Simulation summary

LC-ωPBE-D3(BJ)/SMD//B3LYP-D4 gives aqueous-phase Si–F bond cleavage by H2O in a Si(SiH3)3–F cluster representing silicon after halogen etching (3 further explicit waters, in pure water, associative path) (remark: this method missed its lab check) a Gibbs free energy of the reactant complex relative to the separated reactants at 25 °C of 16.4 kJ mol⁻¹, a Gibbs free energy change for forming the intermediate adduct from the separated reactants at 25 °C of 70.5 kJ mol⁻¹, a G_rel of the second TS (Si–F bond rupture with 2 H transfers, 25 °C, isolated reactants = 0) of 75.4 kJ mol⁻¹ and a relative free energy of the product complex (PC) at 25 °C, with the sum of the isolated reactants set to zero of 22.7 kJ mol⁻¹.

r2SCAN predicts that the (122) twin boundary in m-HfO2 (remark: not checked against measurements; the cut leaves faces that lie above the crystal's plain ones) has a separation energy of 2.33 J/m^2.

RPBE + transition-state theory with a kT/h prefactor predicts that N_2O≡Si dangling bond near the Si(001)/Si4O5N2 interface (1.9 Å into the amorphous Si4O5N2 from interface 1, total charge 0, reaction: Si-H + H2O → Si-OH + H2) (remark: one path at one site in one model; not checked against measurements) has a log10 of the ZPE-corrected forward rate constant in s⁻¹ at 125 °C of -9.8, a log10 of the ZPE-corrected forward rate constant in s⁻¹ at 400 °C of -0.3, a log10 of the ZPE-corrected reverse rate constant in s⁻¹ at 125 °C of -18.0 and a log10 of the ZPE-corrected reverse rate constant in s⁻¹ at 400 °C of -5.2.

LAK on r2SCAN geometries predicts that an O atom (neighbours Ga at 1.84 Å (which has 4 O), Zn at 1.86 Å (3 O), In at 2.17 Å (4 O); 2.33 Å from the defect) at an O vacancy (charge +1; the missing O was bonded to 1 In and 3 Zn; nearest metals In at 1.9 Å, Zn at 2.3 Å, Zn at 2.3 Å, Zn at 2.5 Å and Ga at 3.8 Å) in low-density amorphous structure of InGaZnO4 at 5.24 grams per cubic centimetre (remark: a learned potential made the glass; this form is never the stable one in HSE06) has a s-projected atomic spin population (PAW sphere) of 0.009 electrons and a l = 1 projected spin population in the atom's PAW augmentation sphere of 0.053 electrons.

PBE0-D3(BJ)//ωB97X-D3(BJ) predicts that gaseous WMe5⁺ (singlet, cation of: pentamethyltungsten) has a singlet-to-triplet electronic energy change of 0.53 eV.

a collision-limit estimate on CCSD(T)//PBE0-D3(BJ) with Lindemann falloff gives the gas-phase reaction HfF3 → HfF2 + F (remark: not checked against measurements) a log₁₀ k_ub (s⁻¹), upper bound at T = 300 °C and p(N2) = 100 Pa of -43.9.

RPBE gives Al substituting for Ni at the Σ11 (113)[1-10] symmetric tilt grain boundary in fluorite NiSi2 (one solute atom per 0.72 nm²) (remark: not checked against measurements) a solute-induced change in the work of separation per solute atom in the Rice-Wang model, solute staying where cleavage leaves it (negative = embrittling) of -1.07 eV.

r2SCAN+rVV10 predicts that polar Pca2₁ ZrO2 containing Al on 6.25% of cation sites together with compensating O-site vacancies on 1.56% of O sites (clamped to the polar phase's (001) plane at +1% biaxial strain, in its own lowest orientation, one quasi-random Zr30Al2O63 cell) (remark: not checked against measurements) has an energy above the polar Pca2_1 film of -4.4 meV per formula unit.

RPBE//rev-vdW-DF2 gives Co(0001) with adsorbed SiC(CH3)(NCH3)2 (remark: the same calculation in rev-vdW-DF2 missed its lab check; some starts fell apart, so it may be short-lived) a formation energy referenced to gas-phase CH4, NH3, SiH4 and H2 of 6.45 eV.

r2SCAN predicts that a missing nitrogen atom adjacent to interstitial hydrogen in Si2N2O in Cmc21, No. 36 (in its lowest form at each charge) (remark: not checked against measurements) has a relaxation volume in charge state -2 with the Fermi level at the valence band maximum of 5.3 Å^3, a charge-state -2 relaxation volume, Fermi level pinned to the conduction band edge of -16.0 Å^3, a strain derivative of the defect formation energy, dE_f/dε, for biaxial tension in the (001) plane, q = -2, E_F at the VBM of 1 meV/% and a formation energy change per unit tensile strain under [100] uniaxial stress, q = -2, E_F at the valence band maximum of -120 meV/%.

r2SCAN+rVV10 gives a (111) slab in vacuum with 5 cation layers cleaved from bulk cubic ZrO2 (space group P-43m) (at -1.5% biaxial strain, bare, held to its symmetry) (remark: not checked against measurements; keeps its phase only while its symmetry is held) a vertical distance from cation layer 1 to cation layer 2, counted from the surface with positive bound charge of 2.951 angstrom, a vertical distance from cation layer 2 to cation layer 3, counted from the surface with positive bound charge of 3.001 angstrom, a vertical distance from cation layer 3 to cation layer 4, counted from the surface with positive bound charge of 3.004 angstrom and a vertical distance from cation layer 4 to cation layer 5, counted from the surface with positive bound charge of 2.950 angstrom.

r2SCAN ΔSCF on r2SCAN+rVV10 geometries predicts that a surface Si atom (bonded to H and 3 Si, and to B of the adsorbate; 0.1 Å below the adsorbate-free surface's top heavy atom) beside intact adsorbed BH3 on silicon (100) surface in the 2×1 reconstruction with one hydrogen atom bonded to each dimer atom (coverage 0.85 per nm²) (remark: its lab check passed, but had no case like this) has a Si 2p3/2 core ionization energy (relative to the vacuum level of the surface with no adsorbate, calibrated using one experimental peak) of 104.82 eV, a Si 2p3/2 core-level shift with respect to the substrate line of 0.97 eV, a Si 2p3/2 XPS shift due to initial-state effects, measured from the substrate's own peak of 0.75 eV and a final-state term of ΔE_B(Si 2p3/2) relative to the substrate peak of 0.22 eV.

r2SCAN + Boltzmann transport with a constant relaxation time predicts that KNa2 in P63/mmc, No. 194 (r2SCAN structure) (remark: this method missed its lab check on Hall coefficients for a constant mean free path; a lower, magnetic state may exist) has an ordinary Hall coefficient R_0 at 295 K in a weak field parallel to a (negative for electron-like carriers) of -3.15 ×10⁻¹⁰ m³/C, a normal Hall coefficient at 295 K in a weak magnetic field parallel to c (negative for n-type conduction) of -2.07 ×10⁻¹⁰ m³/C and a direction-averaged initial slope dρ_H/dB of the ordinary Hall resistivity at 295 K (negative if electron-like) of -2.79 ×10⁻¹⁰ m³/C.

scalar-relativistic Hartree-Fock predicts that the lithium–manganese neutral-atom pair in isolation (lowest electronic state found, head-on collision, by centre-of-mass energy) (remark: not checked against measurements) has a r_min(E = 1 eV) of 2.202 angstrom, a r_min(E = 3 eV) of 1.764 angstrom, a r_min(E = 10 eV) of 1.239 angstrom, a r_min(E = 30 eV) of 0.899 angstrom, a r_min(E = 100 eV) of 0.627 angstrom and a r_min(E = 300 eV) of 0.4197 angstrom.

r2SCAN gives an O atom (bonded to 2 In and 1 Ga; 3.70 Å from the defect) at interstitial H (charge +1; as a hydroxyl; nearest metals In at 2.5 Å, In at 2.6 Å, In at 2.8 Å, Ga at 3.1 Å and In at 3.1 Å) in amorphous In-Ga-Zn-O (In:Ga:Zn = 4:1:1) (remark: not checked against measurements; a learned potential made the glass; without the cell's charged background, about 0.2 eV higher per unit of positive charge; with the core hole its sign may differ) an initial-state O 1s core-level binding energy shift relative to the O average in the defect-free film of 0.35 eV and an O 1s BE shift (initial state only, same atom, defective minus pristine) of 0.03 eV.

r2SCAN gives the Ru adatom on hcp Ru(10-12) (in a larger cell of 128 sites, ideal cut, lowest-energy termination) (remark: this method missed its lab check; uses lower magnetic states in which it wasn't relaxed; may include the magnetism of the slab's underside) a barrier height for migration along the [010] direction of 0.89 eV and a diffusion barrier E_m perpendicular to [010] of 1.78 eV.

HSE06 gives ruthenium on the zinc site in ZnO (in its lowest form at each charge) (remark: not checked against measurements) a (+/0) CTL above the VBM of 2.23 eV, a pressure coefficient of the (+1/0) charge transition level with respect to the valence band edge of -10 meV/GPa and a shift per unit pressure of the (+1/0) trap depth measured from the conduction band edge, E_C − E_T of 26 meV/GPa.

PBE0-D3(BJ)//ωB97X-D3(BJ) gives the gas-phase ion-pair formation e⁻ + AsH(NHMe)2 → AsH(NHMe)⁻ + NHMe⁺ (rearranged) + e⁻ (remark: not checked against measurements) a thermodynamic threshold energy at 0 K of 7.80 eV.

r2SCAN gives the Σ11 (332)[1-10] symmetric tilt grain boundary in CsCl-type RhAl a minimum Al-Al distance of 2.55 angstrom, a minimum Al-Rh distance of 2.45 angstrom and a minimum Rh-Rh distance of 2.92 angstrom.

optB88-vdW on rev-vdW-DF2 geometries predicts that an ordered monolayer of the alkyne C8H6 (R-C≡CH → RCC* + ½ H2, R = phenyl) on clean Cu(111) (3.64 molecules per nm², 1 per cell) (remark: not checked against measurements; noisy by about 0.05 eV) has a work function of the unfunctionalized surface of 5.08 eV.

r2SCAN+rVV10 gives the reaction C4H12NOSi* + H2O → C4H13NOSi + OH* at a full inhibitor layer of bis(dimethylamino)dimethylsilane (bound by SiMe2(NMe2)2 + H* → SiC4H12N* + C2H7N; 1.8 per nm²) on a-Al2O3 with an OH site density of 7.2 sites/nm² (1.11 nm² cell) (remark: this method missed its lab check on layers' densities and losses; one patch of a glass that a learned potential made; the slab has a lower form) an activation barrier from the adsorbed state of 1.18 eV, a saddle-point energy relative to the isolated reactants of 0.30 eV, a reaction energy from the separated reactants to the adsorbed products of 0.27 eV, a ΔE_rxn (separated reactants → separated products) of 0.99 eV and a desorption energy of the gaseous by-product of 0.72 eV.

scalar-relativistic LDA predicts that the scandium–lutetium neutral-atom pair in isolation (lowest electronic state found, head-on collision, by centre-of-mass energy) (remark: not checked against measurements) has a r_min(E = 1000 eV) of 0.605 angstrom and a r_min(E = 3000 eV) of 0.4338 angstrom.

r2SCAN predicts that boron on the arsenic site in InAs (charge -2) (remark: the host's gap nearly or wholly closes in this functional) has a spring constant along the B–In axis for each of the 4 nearest In atoms of 6.9 eV/Å².

rev-vdW-DF2 predicts that the band of the skeletal bend at C bonded to Mo and O (mixed with the skeletal bend at Mo bonded to five C and O; the highest in wavenumber of 4 such; 2 modes per cell) at the reacting site after the step Mo(CO)6 → Mo(CO)5* + CO on α-cristobalite SiO2(101) with 4.9 single silanols per nm² (1.6 nm² cell) (remark: not checked against measurements; the product may have lower forms) has an IR intensity per cell from the dynamic dipole normal to the surface of 11 km/mol.